Computed values

| formula | system | functional | remark | reaction energy (each species adsorbed separately) [eV] |
|---|---|---|---|---|
| BH₃* + Cl* → BH₂* + HCl* on Rh(211) predosed to 5.6 Cl per nm² | slab cell with a surface area of 1.07 nm² | rev-vdW-DF2 | not checked against measurements | 0.14 |